Simulation summary

crystal, symmetry, system, theory, "shortest Be-Se distance (among the unstrained crystal's neighbours, at the highest stress) [Å]", "longest Be-Se distance (among the unstrained crystal's neighbours, at the highest stress) [Å]"
BeSe, "F4̄3m, No. 216", fully relaxed (111)[1̄1̄2] shear deformation, DFT-r2SCAN, 2.15, 2.48